Within r²SCAN, MgNbPt2 (P4/mmm) (remark: doubtful) is found to have a mean magnitude of the group velocity on the Fermi surface of 6.166 10⁵ m/s.